Simulation summary

LiCl2(1 0 0) slab (P-1), film thickness 14.0 Å / HISS / ionization energy 8.69 eV
MgBeSn2As4(1 0 0) slab (I-4), film thickness 5.8 Å / DFT-HSE06 / surface energy 0.75 J/m2
Rh2ZnSn4 (R-3m) / PET-OMat-S (machine-learned potential) / formation energy -0.34 eV/atom
MgHgZnTe3 (Cm), Bi substituting for Hg (Bi_{Hg}), 1/6 substitution / DFT-r2SCAN / lattice constant a 14.94 Å / lattice constant b 4.520 Å / lattice constant c 6.462 Å / mean distance from the doped site to its 4 nearest neighbours 3.126 Å / change in volume per atom 1.342 %